DFT results

Within r2SCAN, Y3CoPd in C2/m is found to have a Co–Co nearest-neighbor distance of 2.22 Å, a shortest Y–Co distance of 2.73 Å and a Pd–Pd nearest-neighbor distance of 2.78 Å.
Within r2SCAN, Dy5Ni2Sb in I4/mcm is found to have an unscreened free-carrier plasma energy ħω_p of 2.14 eV, a lowest of the three principal unscreened plasma energies of 2.09 eV, an energy of the lowest plasmon mode of 13.94 eV, a −ε1/ε2 at 633 nm of 0.13, an opaque-surface solar absorptance α_sol of 44 % and a visible transmittance T_vis at a film thickness of 10 nm of 31 %.
CsRuF5 in C2/c was studied in r2SCAN, where its volume equals 18 Å^3/atom.
Within r2SCAN, ThZnAsN in R-3m is found to have an energy above hull (E_hull) of 0.0 meV per atom, an atomization energy per atom of 5.08 eV atom⁻¹, a ρ_calc of 8.37 g/cm³ and a formation energy E_f calculated with spin–orbit coupling (SOC) of -1.316 eV atom⁻¹.